DFT results

r²SCAN on an unrelaxed geometry taken from a crystal predicts that gaseous Mo(C11H19N2)4 (C11H19N2 has SMILES CC(C)(C)c1cc(C(C)(C)C)[n-]n1) (from the crystal with space group C2/c, 2 formula units per primitive cell) has an energy of the S = 0 state relative to the S = 1 state of 64 kJ/mol and an energy of the S = 2 state relative to the S = 1 state of 366 kJ/mol.